| compound | symmetry | functional | calculated band gap [eV] |
|---|---|---|---|
| CsInO<sub>4</sub>RbTl | P2/m | LDA | 1.18 |